First-principles data

According to r2SCAN, the (101) surface of Ba3Y2O6 (I4/mmm) (ending in O over Y, from the bulk band edges) has an electron affinity of 1.0 eV.
According to HSE06, a (01-11)-oriented trigonal Er2O2Se surface (P-3m1, No. 164) (outermost layer O, subsurface Er, from the bulk band edges) (remark: 4f levels left out) has an ionization potential of 5.4 eV.
According to RPA+ on HSE06's orbitals, Ti migration by the vacancy mechanism in TiO2 (rutile, charge -4) (remark: not checked against measurements) has a migration barrier (one hop, over the shortest distance, 2.95 Å) of 1.82 eV.
According to HSE06, a (20-3)-oriented triclinic PtSi3P2 surface (P1, No. 1) (outermost layer 0.5 Si (out of PtSi2P), subsurface SiP, from the bulk band edges) has an ionization potential of 5.3 eV.
At the r2SCAN level, a nearest-neighbor S_O–Be_Ga pair in beta-Ga2O3 (C2/m, No. 12) shows a lowest energy found relative to the nearest pair (charge -1, 3.3 Å apart) of 0.40 eV, a lowest energy found relative to the nearest pair (charge -1, 3.55 Å apart) of 0.46 eV, a lowest energy found relative to the nearest pair (charge -1, 4.29 Å apart) of 0.33 eV and a lowest energy found relative to the nearest pair (charge -1, 4.49 Å apart) of 0.37 eV.
According to r2SCAN with HSE06 band edges, Li_Zn in orthorhombic SrZnO2 (Pnma, No. 62) (remark: further charges may be stable) has a transition level above valence band (0/-1) of 0.76 eV and a transition level below conduction band (0/-1) of 3.09 eV.
According to r2SCAN with HSE06 band edges, Ti_Ta in M-LiTa3O8 (8f site, fractional coordinates 0.24, 0.09, 0.75) has an emission width at 300 K (electron capture at charge 0) of 0.67 eV.
According to r2SCAN, a (001)-oriented orthorhombic Dy3Fe2Si3 surface (Cmcm, No. 63) (outermost layer DySi, subsurface Dy) has a work function of 3.0 eV.